Calculated properties

## SnF4 (bulk) (space group I4/mmm), etch reaction SnF4(s) + 3 Htfac(g) → SnF(tfac)3(g) + 3 HF(g) (tfac = trifluoroacetylacetonate)
RPBE//r2SCAN+rVV10 results
remark: only r2SCAN+rVV10 has a lab check's verdict
overall reaction energy per atom removed: 1.20 eV

## clean (100) surface of Si0.5Ge0.5 with a p(2×2) arrangement of buckled dimers, one impact of a neutral 15 eV Ar atom, incident along the normal, on a line that passes 0.80 Å from Ge at the top and 1.81 Å from Ge 1.5 Å below the top, slab at 0 K, depths below the host's highest atom, negative above it
r2SCAN molecular dynamics results
remark: one trajectory, not a mean
distance from the projectile to its nearest atom (at 1.3 fs): 3.87 Å
distance from the projectile to its nearest atom (at 8.9 fs): 3.24 Å
distance from the projectile to its nearest atom (at 16.7 fs): 2.62 Å
distance from the projectile to its nearest atom (at 24.8 fs): 2.05 Å
distance from the projectile to its nearest atom (at 34.8 fs): 1.73 Å
distance from the projectile to its nearest atom (at 37.2 fs): 1.77 Å

## *AlF3 → *AlF2 + *F over Rh(100)
harmonic transition-state theory on rev-vdW-DF2 results
remark: this method missed its lab check on barriers
log10 of the forward rate constant in s⁻¹ (200 °C): 3.5
log10 of the forward rate constant in s⁻¹ (300 °C): 5.1
log10 of the forward rate constant in s⁻¹ (400 °C): 6.3
log10 of the backward rate constant in s⁻¹ (300 °C, per site at unit coverages): 11.2
log10 of the reaction probability per collision from the gas (300 °C): -0.1

## amorphous InGaZnO4, O atom (bonded to 1 In and 2 Ga; to 1 In and 3 Ga without the defect; 2.06 Å from the defect) at an O vacancy holding one H (charge -1; as H on metal; the missing O was bonded to 2 Ga and 1 Zn; nearest metals Ga at 1.4 Å, Zn at 1.9 Å, Ga at 2.3 Å, Ga at 3.0 Å and Zn at 3.4 Å)
LAK on r2SCAN geometries results
remark: such values missed their lab check; a learned potential made the glass; it may ionize in a larger cell; metals trap two of the electrons, and in HSE06 such forms are almost never as stable as charge +1
quadrupole coupling C_Q of ¹⁷O: 1.97 MHz

## baddeleyite (ZrO2), Os replacing Zr (Os(Zr)), charge 0, spin 1, about C1 symmetry, nucleus: Os with 6 O at 1.92 to 2.15 Å, part of the defect and with the most spin
DD-PBE0 on HSE06 geometries results
net spin on the atom (in its Voronoi cell): 1.508 electrons

## sublimation Ga2(NHtBu)2(NMe2)4(s) → Ga2(NHtBu)2(NMe2)4(g), molecular crystal, space group P21/c, 2 formula units per primitive cell, hypothetical packing copied from the Al analogue
r2SCAN-D4//rev-vdW-DF2 results
remark: the same calculation in rev-vdW-DF2 missed its lab check on differences between like compounds
static sublimation energy (no vibrations): 127.2 kJ/mol
sublimation enthalpy at 298 K (estimated as the static energy minus 2RT): 122.2 kJ/mol
D4 dispersion part of the static sublimation energy: 86.8 kJ/mol

## S-substituted 3C-SiC (F-43m, 1.56% of the Si sublattice, dopant concentration 7.6×10²⁰ cm⁻³), periodic array of neutral dopants, at the undoped r2SCAN lattice, site symmetry -43m, no spin-orbit coupling
r2SCAN results
remark: not checked against measurements
calculated band gap of the undoped host: 1.720 eV

## substitutional N on an O site near the amorphous Al2O3/amorphous In3GaZn2O8 interface, 0.1 Å into the amorphous In3GaZn2O8 from interface 1
TASK results
remark: one site in one model; the glass itself may hold the carrier; includes a wider rearrangement of the stack; an unsure charge correction; its depth differs with its charge; the same calculation in HSE06 missed its lab check
transition level above valence band of amorphous In3GaZn2O8 (+5/+4): 0.11 eV
transition level above valence band of amorphous In3GaZn2O8 (+4/+3): 0.92 eV
transition level above valence band of amorphous In3GaZn2O8 (+3/-1): 1.09 eV

## BN (space group F-43m, no. 216), C replacing N neighboring C replacing N (C(N)–C(N)), in its lowest form at each charge
DD-r2SCAN results
remark: not checked against measurements
transition level above valence band (0/-1): 1.98 eV
pressure coefficient of the transition level's height above the valence band (0/-1): 3 meV/GPa
pressure coefficient of the transition level's depth below the conduction band (0/-1): 1 meV/GPa

## AlF3, F recoil, α-AlF3 structure, bonded to 2 Al, 176-atom cell at 0 K, kicked along [0.7 0.3 -1 0.95], 28° from pointing at a bonded neighbour, on a line that passes 0.8 Å from the F atom 5.0 Å ahead
r2SCAN molecular dynamics results
remark: not checked against measurements
threshold displacement energy (for any lasting damage): 41.0 eV
threshold displacement energy (for a Frenkel pair, not necessarily of the struck atom): 41.0 eV

## zinc-blende GaP (space group F-43m, no. 216), S replacing P neighboring the Ga vacancy (S(P)–V(Ga)), charge 0, spin 1, about C3v symmetry, nucleus: Ga with 4 P at 2.36 to 2.38 Å, 2.36 Å from the atom with the most spin, mean of 6 alike
PBEsol on HSE06 geometries results
remark: rough, as it's sensitive to the k-mesh; the isotropic part lacks core polarization
isotropic ⁶⁹Ga hyperfine coupling a: -2.14 MHz
axial ⁶⁹Ga hyperfine coupling b (A∥ = a + 2b): 2.98 MHz

## the reaction SiOC(CH3)(CHC(CH3)(O))* → acac* + Si* on Pt(111), acac: acetylacetonate
harmonic transition-state theory on RPBE//rev-vdW-DF2 results
log10 of the forward rate constant in s⁻¹ (200 °C): 6.3
log10 of the forward rate constant in s⁻¹ (300 °C): 7.6
log10 of the forward rate constant in s⁻¹ (400 °C): 8.5
log10 of the backward rate constant in s⁻¹ (300 °C, per site at unit coverages): 13.1

## Si3H8* → SiH3SiHSiH3* + H* over Si-terminated TaSi2(10-12) in the presence of 7.9 CH3O per nm², 1.53 nm² cell
optB88-vdW//rev-vdW-DF2 results
remark: the same calculation in rev-vdW-DF2 missed its lab check on clean surfaces' barriers; the surface itself rearranges; the layer rearranges into a lower form than its reference; an adsorbed state may be short-lived; it may split as it lands; the layer has a lower arrangement that the search missed; counts from the reactant's rearranged layer; the top may be too high, as its layer is in a higher form than the reactant's; the search may have missed a lower arrangement of the layer; may include a further rebuilding of the surface; getting through the layer probably has a higher barrier; only an estimate, as no saddle converged; further bonds break past the saddle
activation barrier from the adsorbed reactant: 1.81 eV

## diffusion of the interstitial B along the Σ5 (310)[001] symmetric tilt grain boundary in θ-CuAl2
RPBE results
remark: not checked against measurements; a path might leave an antisite behind; some host atoms leave their sites in the lowest form
migration barrier (along [1-30]): 1.37 eV
migration barrier in the easiest direction minus the bulk's: 0.28 eV
migration barrier in the easiest direction minus the bulk's, plus the segregation energy: 0.02 eV

## tetragonal (P42/nmc) ZrO2 co-doped with 6.25 at.% Ca and 12.5 at.% Nb (cation basis), stress-free, one quasi-random Zr26Nb4Ca2O64 cell
r2SCAN+rVV10 results
remark: not checked against measurements
shortest edge of the pseudocubic cell: 5.076 Å
middle edge of the pseudocubic cell: 5.094 Å
longest edge of the pseudocubic cell: 5.241 Å

## SiH3CH3 adsorbed on (112)-oriented, Si-terminated tetragonal WSi2 after prior adsorption of 18.5 W atoms/nm², 1.24 nm² cell
rev-vdW-DF2 results
remark: this method missed its lab check on clean surfaces; an adsorbed state may be short-lived; it may split as it lands; the layer is metastable; it binds differently on the clean surface
change in adsorption energy from the clean surface (positive if weaker): -2.52 eV

## product complex of the gas-phase ligand exchange Mo(N(CH3)2)4 + AlCl3 → Mo(N(CH3)2)3Cl + Al(N(CH3)2)Cl2, singlet
ωB97X-V results
remark: spin-contaminated
N-Al distance (additional bond between the two reactants): 1.90 Å
N-Al Mayer bond order (additional bond between the two reactants): 0.70
total Hirshfeld charge on the first reactant's atoms: 0.36 e
magnitude of the net spin population on the first reactant's atoms: 0.01

## 4H-SiC (P63mc) with Cd on 2.78% of the Si sites (1.3×10²¹ cm⁻³), periodic array of neutral dopants, site beside 4 C (hexagonal), at the undoped r2SCAN lattice, site symmetry 3m, no spin-orbit coupling
HSE06 on r2SCAN geometries results
remark: not checked against measurements; another form is close in energy, and other methods may prefer it
shift of the conduction band edge on doping (aligned at the host's cores): 0.136 eV
spectral weight kept by the conduction band edge: 95 %
share of the conduction band edge on Cd: 1.5 %
spin splitting of the conduction band edge (minority minus majority): 0.027 eV

## reaction 2 Co(s) + SiH(CH3)3(g) → Co2Si(s) + 1/2 C(s) + 5/2 CH4(g)
r2SCAN+rVV10//rev-vdW-DF2 results
remark: not checked against measurements
electronic reaction energy: -1.39 eV
reaction free energy with each gas at 1 bar (200 °C): -2.09 eV
reaction free energy with each gas at 1 bar (300 °C): -2.24 eV
reaction free energy with each gas at 1 bar (400 °C): -2.38 eV

## one Hf adatom at the triangular-microfaceted B step of the Ir(111) surface
transition-state theory on r2SCAN+rVV10 results
remark: this method missed its lab check on barriers; the program warned about an electronic state
rate per path of hopping on the terrace (25 °C): 100000 s⁻¹
rate per path of hopping on the terrace (100 °C): 3e+06 s⁻¹
rate per path of hopping on the terrace (250 °C): 1.4e+08 s⁻¹
rate per path of hopping on the terrace (400 °C): 1.2e+09 s⁻¹

## water-solvated [Sn(C2H3O2)(OH)(H2O)] complex, distorted trigonal pyramidal, singlet, ligand bound by 1 carboxyl O; ligand, in any protonation state: acetate
B3LYP-D4/C-PCM with no outer waters results
highest harmonic wavenumber: 3778 cm-1

## clean NiAl(110) surface, ordered monolayer of the amine C4H11N (R-NH2 → RNH2*, R = butyl)
rev-vdW-DF2 results
remark: not checked against measurements; a small difference, which magnifies errors
reaction energy per added molecule (on going from 3.46 to 4.33 per nm², negative if favourable): -0.7 eV

## clean GaN(10-10), O atom (bonded to C) of intact adsorbed CO, coverage 1.01 per nm²
r2SCAN ΔSCF on r2SCAN+rVV10 geometries results
remark: not checked against measurements
core-level O 1s binding-energy shift (relative to O bonded to C in gaseous CO): -6.74 eV
initial-state part of the O 1s shift (relative to O bonded to C in gaseous CO): -2.70 eV
final-state (screening) part of the O 1s shift (relative to O bonded to C in gaseous CO): -4.04 eV

## hydroxylated α-Al2O3(0001), with 15.3 bridging OH per nm², band of the bend of OH bonded to two Al (mixed with the Si-O stretch of O bonded to two Al and Si; the 2nd highest in wavenumber of 3 such; one mode per cell) at the reacting site before the step O-SiMe3* + Al2Me6 → O-Al2Me5* + SiMe4 (earlier: SiMe3(NMe2) binds at O-H and loses NMe2 as HNMe2), 1.4 nm² cell
r2SCAN+rVV10 results
remark: not checked against measurements
infrared intensity (per cell, field normal to the surface): 44 km/mol